Calculated properties

CoAsO4 in C2/m, No. 12; HSE06+D3(BJ); calculated bandgap 4.28 eV